Computed values

Calculations on trigonal Ca<sub>2</sub>Mg<sub>6</sub>Sb<sub>6</sub>Sr [P-31m, #162] with BLYP yield a hole mass (harmonic mean over directions) of 0.234 m_e and an energy of mixing from CaMg2Sb2 and SrMg2Sb2 in the P-3m1 structure of 3.482 meV/atom.